DFT results

We ran hybrid DFT (HSE06) on Ti on the Nb site in beta-Nb₂C (1-in-18 replacement) and found that its substitution energy is 0.0 eV.
We ran DFT (r2SCAN) on the Au₅AgZn₄(1 1 0) surface (P4/mmm, No. 123) (film 4.3 angstroms in thickness) and found that its workfunction is 4.5 eV.
When Zr₄CoPd (P4/mcc, No. 124) is calculated with optPBE-vdW, the near-Fermi-level density of states (DOS, window half-width ≈ 0.4 eV) is 1.162 states/eV per atom.
We ran vdW-DF3-opt1 on Ni on the Si site in 1T-SiTe₂ (P3̄m1, No. 164) (1-in-9 replacement) (remark: doubtful) and found that its near-Fermi-level density of states (DOS, window half-width ≈ 0.4 eV) is 0.421 states/eV per atom.
We ran HISS on a 2D sheet of HfSnPtS₆ (P312, No. 149) (number of layers: 1) and found that its theoretical min. direct gap is 3.187 eV.
When Mo on the W site (next to 6 Te) in W₂V₂S₅Te₃ (P3m1, No. 156) (1-in-6 replacement) is calculated with rev-vdW-DF2, the near-Fermi-level density of states (DOS, window half-width ≈ 0.4 eV) is 0.385 states/eV per atom, the electron spin polarization in an energy window around EF is -20.36 %, the net magnetic moment of the simulation cell (spin only) is 4.415 Bohr magnetons and the maximum spin magnetic moment on a single atom is 0.750 Bohr magnetons.
When the Ti₃FeRh₂(1 0 1) surface (P4/mmm, No. 123) (film 8.4 angstroms in thickness) is calculated with DFT (r2SCAN), the workfunction is 3.6 eV.
We ran DFT-LDA on the Ga₄NP₂As(112̄0) surface (P3m1, No. 156) (film 9.3 angstroms in thickness) (remark: doubtful: the cells may differ in a second way, such as a distortion that only some of them made, so their differences needn't come from the stated change) and found that its VBM depth below vacuum is 5.1 eV.
When F on the O site (next to 2 Ru) in Ca₂Ru₂O₇ (I4₁/amd, No. 141) (1-in-28 replacement) is calculated with MS1, the near-Fermi-level density of states (DOS, window half-width ≈ 0.4 eV) is 0.624 states/eV per atom.
We ran DFT (r2SCAN) on P on the S site (5-fold site) in SrYCuS₃ (Cmcm, No. 63) (1-in-18 replacement) and found that its theoretical largest energy gap near the Fermi level is 1.413 eV and its theoretical E_gap (HOMO-LUMO) is 0.000 eV.
We ran MACE-MPA-0 (machine-learned potential) on La₄HfZrRu₂As₄O₄ (I4̄2m, No. 121) and found that its transverse acoustic velocity vT in polycrystalline form is 2.328 km/s and its Debye temperature from elastic wave velocities is 290.4 K.
When P on the S site (site 3 of 4) in NbWS₂Se₂ (Cm, No. 8) (1-in-8 replacement) is calculated with r2SCAN+D3(BJ), the near-Fermi-level density of states (DOS, window half-width ≈ 0.4 eV) is 0.406 states/eV per atom.